At the LDA level, monoclinic SnGeSiN₄ (010) (P2₁/m) (t_film = 7.8 Å) shows a surface energy γ of 2.14 J/m².
According to PBEsol, the (10-10) face of rhombohedral Al₂S₃ (aluminum sulfide) (R-3c) (t_film = 5.2 Å) has a surface energy γ of 0.45 J/m².
At the PBEsol level, the (010) surface of MgCdZn2S4 (Cm) (9.8 Å film) shows a surface energy γ of 0.46 J/m².
According to PBEsol, the (111) surface of Au (Fm-3m) (7.1 Å film) has a surface energy γ of 1.02 J/m². In the lab, Au (fcc, Fm-3m) shows a mean surface energy of 1.4 J/m² (solid surface tension).
At the PBE+rVV10L level, orthorhombic Ir-Cu-Al compound IrCuAl₂ (110) (Cmme) (t_film = 8.7 Å) (remark: doubtful: it includes the strain energy of another functional's geometry) shows a surface energy γ of 1.86 J/m².
According to PBEsol, the (11-20) surface of PdAg3 (P-6m2) (7.1 Å film) has a surface energy γ of 1.35 J/m².
At the PBE level, rutile-type IrO₂ (001) (t_film = 4.8 Å) shows a surface energy γ of 2.56 J/m².
According to revPBE, the (001) surface of TiGe2O6 (C2) (5.8 Å film) (remark: doubtful: it includes the strain energy of another functional's geometry) has a surface energy γ of 1.38 J/m².
At the PET-MAD-S 1.6 (machine-learned potential) level, the (11-20) surface of HgZnTe2 (P3m1) (4.4 Å film) shows a surface energy γ of 0.19 J/m².
At the PBEsol level, the (11-20) face of trigonal NbVN₂ (niobium vanadium nitride) (P3m1) (t_film = 7.7 Å) shows a surface energy γ of 1.66 J/m².
According to PBE, the (10-10) face of hexagonal Ta₂V₃Si (tantalum vanadium silicide) (P6₃/mmc) (t_film = 8.6 Å) has a surface energy γ of 2.74 J/m².
According to SevenNet-0 (machine-learned potential), the (11-20) face of hexagonal HfMoN₂ (hafnium molybdenum nitride) (P-6m2) (t_film = 9.0 Å) has a surface energy γ of 0.47 J/m².
According to PBEsol, hexagonal YSeH (11-20) (P-6m2) (t_film = 9.5 Å) has a surface energy γ of 1.24 J/m².
According to PBEsol, rhombohedral Al-Cu compound AlCu (11-20) (R-3m) (t_film = 5.5 Å) has a surface energy γ of 1.35 J/m².
At the revPBE level, rhombohedral ordered PbS₀.₅Se₀.₅ (11-20) (R-3m) (t_film = 4.3 Å) (remark: doubtful: it includes the strain energy of another functional's geometry) shows a surface energy γ of 0.15 J/m².
At the r2SCAN level, the (010) face of orthorhombic Ta₂O₅ (tantalum oxide) (Pmmn) (t_film = 19.5 Å) shows a surface energy γ of 0.80 J/m².
According to PBE, the (001) surface of Zr3CN2 (I4/mmm) (13.8 Å film) (remark: doubtful: it includes the strain energy of another functional's geometry) has a surface energy γ of 1.11 J/m².
According to vdW-DF-C09, orthorhombic Co-Cu-Al compound CoCuAl₂ (010) (Pmc2₁) (t_film = 5.1 Å) (remark: doubtful: it includes the strain energy of another functional's geometry) has a surface energy γ of 2.17 J/m².
At the WC level, the (10-10) surface of ScInN2 (R-3m) (5.6 Å film) (remark: doubtful: it includes the strain energy of another functional's geometry) shows a surface energy γ of 2.67 J/m².
According to PBE, the (010) surface of Au2O3 (Fdd2) (9.6 Å film) (remark: doubtful: it includes the strain energy of another functional's geometry) has a surface energy γ of 1.10 J/m².
At the r2SCAN level, trigonal Fe-Pt-Ni compound Fe₂PtNi₉ (0001) (P-3m1) (t_film = 18.6 Å) (remark: doubtful: it includes the strain energy of another functional's geometry) shows a surface energy γ of 2.27 J/m².
According to PET-MAD-S 1.6 (machine-learned potential), the (0001) face of hexagonal Co₃Si (cobalt silicide) (P6₃/mmc) (t_film = 7.8 Å) has a surface energy γ of 2.42 J/m².
According to PBE, pyrite-type PdSe₂ (010) (t_film = 9.4 Å) (remark: doubtful: it includes the strain energy of another functional's geometry) has a surface energy γ of 0.10 J/m².
At the PBE level, the (11-20) surface of GaAlNAs (P3m1) (5.4 Å film) shows a surface energy γ of 0.36 J/m².